Calculated properties

Ca$_{4}$H$_{2}$O$_{5}$ (space group P$\bar{3}$m1) by r2SCAN+rVV10 → layer strain when freed 0.0 %, layer spacing in the crystal 13.08 Å, shortest contact between layers 2.05 Å